Computed values

BaSrPd4P4 in #12; PBEsol (remark: doubtful: it includes the strain energy of another functional's geometry); formation energy -0.90 eV per atom
AlSb in #63; r²SCAN; formation energy 0.00 eV per atom [experimental value: AlSb (cubic, F-43m): formation enthalpy -50.2 kJ/mol (298 K)]
Ag2Bi2Se3S in Imm2; LAK (remark: doubtful: it includes the strain energy of another functional's geometry); formation energy -0.15 eV per atom
WMoGeSi3 in #38; r²SCAN; formation energy -0.26 eV per atom